YF₃(010), reaction Y* + 3 F* + SiI4(g) → Y vacancy + YF2I(g) + SiFI3(g) at a top Y atom (originally bonded to 8 F), 1.66 nm² cell
functional: ωB97M-V//r2SCAN+rVV10
remark: r2SCAN+rVV10 missed its lab check on which materials etch
overall ΔE per removed atom: 6.09 eV

Si_S defect in a free-standing 1T-HfS₂ monolayer
functional: hybrid DFT (HSE06)
remark: such sites, shapes and spins missed their lab check
total magnetic moment (spin only) in charge state +2: 0.0 μB
shortest Si–S bond length, charge state +2: 2.33 angstrom
height of the Si atom above the outermost atomic plane (q = +2): 0.68 angstrom
net Bader charge of Si in the +2 charge state: 0.54 e
total magnetic moment (spin only) in charge state 0: 0.0 μB
shortest Si–S bond length, charge state 0: 2.23 angstrom

amorphous SiO₂ with a surface OH concentration of 4.1 per nm², reaction O-H* + O-MoOCl3* → (O)2MoOCl2* + HCl (later ligand exchange; following O-H* + MoOCl4 → O-MoOCl3* + HCl; the grafted Mo is bonded to one O and one OH of the surface), 1.45 nm² cell
functional: rev-vdW-DF2//r2SCAN+rVV10
remark: not checked against measurements; one patch of a glass that a learned potential made
energy of reaction to the separated products: 0.58 eV
reaction energy, final state = products on the surface before desorption: 0.34 eV
ΔE_des of the gaseous product: 0.25 eV

HfCl₄ at the mono-H-terminated Ge(110) surface, one H per topmost Ge, coverage 0.74 per nm², intact
functional: HSE06-D3//r2SCAN+rVV10
remark: not checked against measurements
binding energy to the surface (negative if bound): -0.56 eV

reaction Ru(dmbd)(CO)2* → Ru(dmbd)(CO)* + CO* on Ru(10-11), dmbd: 2,3-dimethylbutadiene
functional: rev-vdW-DF2
breaking Ru-C bond distance at the TS: 2.33 angstrom
magnitude of the imaginary frequency at the transition state in the rigid-slab approximation: 60 cm⁻¹
net Bader charge on the adsorbate in the activated complex: -0.67 e
ΔZPE‡ (forward): 0.00 eV

SiH₂I₂(a) → SiH₂I(a) + I(a) on the Si-terminated (101̄2) face of NbSi₂
functional: harmonic transition-state theory on RPBE//rev-vdW-DF2
remark: a bond is so stretched that an adsorbate may be little more than its pieces; it probably has a faster way to split
300 °C reverse rate constant per site at unit coverages, log10(k/s⁻¹): 5.1

otherwise hydrogen-covered 4H-SiC(0001), reaction NH2* → NH* + H* (decomposition of an adsorbed fragment; the group's H moves to a surface Si atom that is two bonds from its site) at two neighbouring top atoms (Si-NH2 and bare Si), 0.98 nm² cell
functional: r2SCAN+rVV10
ZPE correction to the barrier: -0.17 eV
ZPE correction to the reaction energy: -0.13 eV

β-Ga₂O₃, complex formed by nitrogen on the oxygen site and hydrogen at an interstitial site, charge +1, spin 1/2, on the O site with 3 Ga at a mean 1.87 Å, about C1 symmetry, nucleus: Ga with 4 O at 1.81 to 1.88 Å, 3.4 Å from the atom with the most spin
functional: PBEsol on HSE06 geometries
remark: this charge is never the stable one
⁶⁹Ga nuclear quadrupole coupling eQV_zz/h: -23.1 MHz
N↑ − N↓ in the atom's Voronoi cell: -0.001 electrons

AlN (P6₃mc), wurtzite structure, in tension along [2-1-10], other stresses relaxed
functional: DFT (PBEsol)
remark: not checked against measurements
engineering tensile strain at peak stress: 16.2 %

Ca-Si co-doped wurtzite GaN with 16.7% Ca and 16.7% Si on the cation sites, (0001) film at +2% biaxial strain, one quasi-random Ga32Ca8Si8N48 cell
functional: DFT (r2SCAN)
remark: the same calculation in r2SCAN+rVV10 missed its lab check
high-frequency dielectric constant perpendicular to the c axis: 5.45
high-frequency relative permittivity ε_∞ along c: 5.43

S at the Σ3 (112)[1-10] symmetric tilt grain boundary in fcc Ir, 1.38 solute atoms per nm²
functional: RPBE
remark: the same calculation in r2SCAN missed its lab check
segregation energy at the most favorable segregation site, referenced to the lowest-energy bulk Ir site (negative means segregation is favorable): -1.05 eV

MoF₅ on H/Mo(110) at an H precoverage of 10.7 atoms/nm², 1.12 nm² cell
functional: rev-vdW-DF2
remark: an adsorbed state may be short-lived
minimum Mo-Mo bond length between adsorbate and surface: 2.49 angstrom
shortest adsorbate-to-substrate F–Mo bond distance: 2.10 angstrom
length of the longest Mo-F bond within the adsorbed species: 2.31 angstrom